First-principles data

When tetragonal Co₄Pt₅ (space group I4/mmm, no. 139) is calculated with PET-OMat-S (machine-learned potential), the lowest Γ-point phonon frequency excluding acoustic modes (imaginary reported as negative) is 72.00 cm-1.
When tetragonal LiBiOSe (space group P4/nmm, no. 129) is calculated with SevenNet-l3i5 (machine-learned potential), the lowest Γ-point phonon frequency excluding acoustic modes (imaginary reported as negative) is 29.13 cm-1.
When rhombohedral NiAlAsSe (space group R3m, no. 160) is calculated with DFT-PBEsol, the lowest Γ-point phonon frequency excluding acoustic modes (imaginary reported as negative) is 50.93 cm-1.
When Mg3Be4S3Te4 (space group R3m) is calculated with PET-OMat-S (machine-learned potential), the lowest Γ-point phonon frequency excluding acoustic modes (imaginary reported as negative) is 17.91 cm-1.
When cubic Cs₆TaNbSe₈ (space group P-43m, no. 215) is calculated with DFT-PBEsol, the lowest Γ-point phonon frequency excluding acoustic modes (imaginary reported as negative) is -25.46 cm-1, the E_onset (α = 10 μm⁻¹) is 2.454 eV, the optical reflectance for 589 nm light is 22.05 %, the 589 nm refractive index is 2.764, the k (589 nm) is 0.127 and the 193 nm refractive index is 1.844.
We ran EAM (force field) on orthorhombic PtNi₂Cu₃ (space group Amm2, no. 38) and found that its lowest Γ-point phonon frequency excluding acoustic modes (imaginary reported as negative) is 79.08 cm-1.
We ran PET-OMat-S+D3(BJ) (machine-learned potential) on tetragonal C₃H₉In (space group P4₂/n, no. 86) (at 4.5 GPa) and found that its lowest Γ-point phonon frequency excluding acoustic modes (imaginary reported as negative) is -154.8 cm-1.
When hexagonal WCu₃Al₂ (space group P6₃/mmc, no. 194) is calculated with SevenNet-0 (machine-learned potential), the lowest Γ-point phonon frequency excluding acoustic modes (imaginary reported as negative) is 31.84 cm-1.
When tetragonal Nb₅Mn₄Ni (space group P4/mmm, no. 123) is calculated with PET-OMat-S (machine-learned potential), the lowest Γ-point phonon frequency excluding acoustic modes (imaginary reported as negative) is 50.98 cm-1.
We ran DFT-r2SCAN on Mg2Hg3Te5 (space group I-4m2) and found that its lowest Γ-point phonon frequency excluding acoustic modes (imaginary reported as negative) is 18.83 cm-1.
When monoclinic K₂Al₂S₃Te (space group C2, no. 5) is calculated with PET-OMat-S (machine-learned potential), the lowest Γ-point phonon frequency excluding acoustic modes (imaginary reported as negative) is 49.32 cm-1.
We ran HSE06+D3 on hexagonal Kr (space group P6₃/mmc, no. 194) and found that its lowest Γ-point phonon frequency excluding acoustic modes (imaginary reported as negative) is 18.29 cm-1.
We ran DFT-PBEsol on rhombohedral LiF₂H (space group R-3m, no. 166) ((11-20) in-plane biaxial strain of +4.5%, no out-of-plane cell relaxation) and found that its lowest Γ-point phonon frequency excluding acoustic modes (imaginary reported as negative) is 132.2 cm-1, its direction-averaged optical dielectric constant is 1.899 and its static refractive index n(0) averaged over directions is 1.378. Measurements on unstrained LiF2H (R-3m) find a refractive index of 1.319 (at 589 nm, middle principal value).
We ran DFT-r2SCAN on cubic Cr₃Pt (space group Pm-3m, no. 221) and found that its lowest Γ-point phonon frequency excluding acoustic modes (imaginary reported as negative) is 140.0 cm-1.
When orthorhombic FeCoNi (space group Pnma, no. 62) is calculated with PET-OMat-S (machine-learned potential), the lowest Γ-point phonon frequency excluding acoustic modes (imaginary reported as negative) is 121.7 cm-1.
We ran SevenNet-0 (machine-learned potential) on cubic W₆NiGa (space group Pm-3, no. 200) and found that its lowest Γ-point phonon frequency excluding acoustic modes (imaginary reported as negative) is 81.66 cm-1.
When orthorhombic Ti₂Tl₃ (space group Fdd2, no. 43) is calculated with PET-OMat-S (machine-learned potential), the lowest Γ-point phonon frequency excluding acoustic modes (imaginary reported as negative) is 38.87 cm-1.
When trigonal Ca₃Al₃Ge₂NbO₁₄ (space group P321, no. 150) is calculated with DFT-PBEsol, the lowest Γ-point phonon frequency excluding acoustic modes (imaginary reported as negative) is 48.03 cm-1, the direction-averaged optical dielectric constant is 3.575, the static refractive index n(0) averaged over directions is 1.891 and the optical birefringence (extraordinary minus ordinary) is 0.086.
When RbLiPtF6 (space group P312) is calculated with SevenNet-0 (machine-learned potential), the lowest Γ-point phonon frequency excluding acoustic modes (imaginary reported as negative) is 59.55 cm-1.
We ran PET-OMat-S+D3(BJ) (machine-learned potential) on trigonal Ti₃Pt₂NiGe₃ (space group P3m1, no. 156) and found that its lowest Γ-point phonon frequency excluding acoustic modes (imaginary reported as negative) is 69.56 cm-1.
We ran MACE-MPA-0 (machine-learned potential) on tetragonal ZrIr₆Al (space group P4/mmm, no. 123) and found that its lowest Γ-point phonon frequency excluding acoustic modes (imaginary reported as negative) is 78.11 cm-1.
When Ag8Cu (space group C2/m) is calculated with EAM (force field), the lowest Γ-point phonon frequency excluding acoustic modes (imaginary reported as negative) is 48.69 cm-1.
When Cu3AgSn5 (space group I-4m2) is calculated with PET-OMAD-S (machine-learned potential), the lowest Γ-point phonon frequency excluding acoustic modes (imaginary reported as negative) is 40.76 cm-1.
We ran PET-OMat-S (machine-learned potential) on tetragonal Mn₃Ru₃Pt₂Ni₂ (space group P4mm, no. 99) (remark: not the ground state) and found that its lowest Γ-point phonon frequency excluding acoustic modes (imaginary reported as negative) is 44.08 cm-1.